Simulation summary

[PET-OMAD-S+D3(BJ) (machine-learned potential)] InGa7Te2Se6 in P3m1: E_f = -0.41 eV per atom
[r2SCAN] HgMg₂MnTe₄ in P3m1, #156 (remark: not the ground state): E_f = -0.71 eV per atom
[PBEsol] La3Fe2Ge4 in C2/m, +1.2% shear strain between [100] and [010]: net magnetic moment μ = 0.08 μB per atom
[PBEsol] Cd₃MgS₂Te₂ in Pmm2, #25, -1.6% equibiaxial strain in (100): directionally averaged hole effective mass (harmonic mean) = 0.246 m₀, strain energy = 3.588 meV per atom, mean in-plane stress (negative in compression) = -1.145 GPa
[HSE03] AlPd₂Pt₂ in I4/mmm, #139: calculated band gap = 0.00 eV
[HSE12s] CrRh2Te4 in C2/m: net magnetic moment μ = 0.59 μB per atom
[PBEsol] Cu₂NiSn in P4/nmm, #129: calculated band gap = 0.00 eV
[PBEsol] CaGe₂O₅ in P1̄, #2: directionally averaged hole effective mass (harmonic mean) = 2.711 m₀
[HSEsol] AsSn₂Ta₆ in P6̄2m, #189: calculated band gap = 0.00 eV
[PBEsol] AsAuMg in P6₃/mmc, #194, at the lattice parameters of MgAuP: density of states N(E) averaged over approximately EF ± 0.2 eV = 0.211 states/eV per atom
[PBEsol] InPSTe₂ in Imm2, #44, at a pressure of 2 GPa: volume per atom = 23.7 Å³ per atom
[TASK] Cl₆CsRe in R3̄m, #166: density of states N(E) averaged over approximately EF ± 0.2 eV = 0.625 states/eV per atom, spin polarization near the Fermi level = 100 %, largest atomic spin magnetic moment = 1.924 μB
[r2SCAN] MnPt₇ in Cmmm, #65: net magnetic moment μ = 0.64 μB per atom
[r2SCAN] Fe₂Mn₂Ni₃Pd in C2/m, #12: volume per atom = 12.3 Å³ per atom
[r2SCAN+rVV10] CPt in R3̄m, #166: calculated density = 14.28 g/cc, average distance from each atom to its closest neighbor = 2.058 Å, lattice parameter along the a axis = 3.420 Å, unit-cell parameter c = 14.27 Å, mean distance d_avg of the 7 nearest atoms from the C site = 2.270 Å
[BEEF-vdW] CoF₆Sc in R3̄, #148 (remark: doubtful: it includes the strain energy of another functional's geometry): E_f = -2.91 eV per atom
[HSE06+D3] IrO₁₀Si₄ in P4/ncc, #130, at the lattice parameters of CoSi₄O₁₀: net magnetic moment μ = 0.20 μB per atom
[mBEEF] CoInNi₂Sb in P3m1, #156: volume per atom = 15.1 Å³ per atom
[v2-sregTM] NbMoCu2Al4 in C2: calculated band gap = 0.00 eV
[HSE06+BSE] O₇P₂Zn₂ in P2₁/c, #14: refractive index at λ = 589 nm from the Bethe–Salpeter equation = 1.758
[SevenNet-l3i5 (machine-learned potential)] Sc4As3S in Cmmm: bulk elastic modulus = 80 GPa
[r2SCAN+D3(BJ)] CIN in R3m, #160, at a pressure of 1 GPa: calculated Eg (direct) = 4.644 eV
[HSE06] Mg₃Pb₅S₈ in R3m, #160, at the lattice parameters of Mg₃Cd₅S₈: calculated Eg (direct) = 0.970 eV
[PET-OMat-S (machine-learned potential)] O₈SbSiSrV in P3, #143: volume per atom = 13.7 Å³ per atom